Simulation summary

| compound | space group | functional | result |
|---|---|---|---|
| ordered Hf0.75Zr0.25Pd3 | P4/mmm | DFT (r2SCAN) | bare plasma frequency ω_pl 2.43 eV; square root of the mean-square Fermi velocity 4.51 ×10⁵ m/s; ρλ 52.1 ×10⁻¹⁶ Ω m²; plasma frequency along the direction where it is lowest 2.17 eV; largest principal value of ω_p 2.55 eV; ρλ product along the best axis 45.8 ×10⁻¹⁶ Ω m² |
| MgTi2Pd9 | P4/mmm | DFT (r2SCAN) | bare plasma frequency ω_pl 3.48 eV; square root of the mean-square Fermi velocity 3.46 ×10⁵ m/s; ρλ 16.4 ×10⁻¹⁶ Ω m²; plasma frequency along the direction where it is lowest 2.39 eV; largest principal value of ω_p 3.92 eV; ρλ product along the best axis 13.6 ×10⁻¹⁶ Ω m² |
| Cu7Ag | P4/mmm | DFT (r2SCAN) | bare plasma frequency ω_pl 8.50 eV; square root of the mean-square Fermi velocity 10.8 ×10⁵ m/s; ρλ 7.61 ×10⁻¹⁶ Ω m²; plasma frequency along the direction where it is lowest 8.39 eV; largest principal value of ω_p 8.55 eV; ρλ product along the best axis 7.52 ×10⁻¹⁶ Ω m² |
| MnFeRh4Ga2 | P4/mmm | DFT (r2SCAN) | bare plasma frequency ω_pl 4.03 eV; square root of the mean-square Fermi velocity 8.34 ×10⁵ m/s; ρλ 26.9 ×10⁻¹⁶ Ω m²; plasma frequency along the direction where it is lowest 3.92 eV; largest principal value of ω_p 4.08 eV; ρλ product along the best axis 25.8 ×10⁻¹⁶ Ω m² |
| Pd2AgSb2 | C2/m | DFT (r2SCAN) | bare plasma frequency ω_pl 4.93 eV; square root of the mean-square Fermi velocity 7.48 ×10⁵ m/s; ρλ 16.3 ×10⁻¹⁶ Ω m²; plasma frequency along the direction where it is lowest 4.15 eV; largest principal value of ω_p 5.43 eV; ρλ product along the best axis 14.3 ×10⁻¹⁶ Ω m² |
| RhPd3Cu2 | P4/mmm | DFT (r2SCAN) | bare plasma frequency ω_pl 5.95 eV; square root of the mean-square Fermi velocity 5.78 ×10⁵ m/s; ρλ 9.29 ×10⁻¹⁶ Ω m²; plasma frequency along the direction where it is lowest 5.38 eV; largest principal value of ω_p 6.22 eV; ρλ product along the best axis 8.00 ×10⁻¹⁶ Ω m² |
| Y2Pt3Al4Si | P-4m2 | DFT (r2SCAN) | bare plasma frequency ω_pl 4.63 eV; square root of the mean-square Fermi velocity 5.03 ×10⁵ m/s; ρλ 13.2 ×10⁻¹⁶ Ω m²; plasma frequency along the direction where it is lowest 2.46 eV; largest principal value of ω_p 5.40 eV; ρλ product along the best axis 9.86 ×10⁻¹⁶ Ω m² |
| AgAu2Zn5 | I4/mmm | DFT (r2SCAN) | bare plasma frequency ω_pl 8.43 eV; square root of the mean-square Fermi velocity 13.7 ×10⁵ m/s; ρλ 9.80 ×10⁻¹⁶ Ω m²; plasma frequency along the direction where it is lowest 7.84 eV; largest principal value of ω_p 8.70 eV; ρλ product along the best axis 9.28 ×10⁻¹⁶ Ω m² |
| Ru2NbSi | P4/mmm | DFT (r2SCAN) | bare plasma frequency ω_pl 5.87 eV; square root of the mean-square Fermi velocity 5.27 ×10⁵ m/s; ρλ 8.65 ×10⁻¹⁶ Ω m²; plasma frequency along the direction where it is lowest 3.09 eV; largest principal value of ω_p 6.85 eV; ρλ product along the best axis 6.57 ×10⁻¹⁶ Ω m² |
| Y3SnSe6 | Cmc2_1 | r2SCAN+rVV10 | bare plasma frequency ω_pl 0.99 eV; square root of the mean-square Fermi velocity 2.49 ×10⁵ m/s; ρλ 143 ×10⁻¹⁶ Ω m²; plasma frequency along the direction where it is lowest 0.25 eV; largest principal value of ω_p 1.68 eV; ρλ product along the best axis 52.2 ×10⁻¹⁶ Ω m² |
| La2WCrC3 | Cm | DFT (r2SCAN) | bare plasma frequency ω_pl 1.96 eV; square root of the mean-square Fermi velocity 2.26 ×10⁵ m/s; ρλ 31.2 ×10⁻¹⁶ Ω m²; plasma frequency along the direction where it is lowest 1.50 eV; largest principal value of ω_p 2.42 eV; ρλ product along the best axis 21.1 ×10⁻¹⁶ Ω m² |
| MoMn4Al | F-43m | DFT (r2SCAN) | bare plasma frequency ω_pl 2.35 eV; square root of the mean-square Fermi velocity 2.10 ×10⁵ m/s; ρλ 20.5 ×10⁻¹⁶ Ω m² |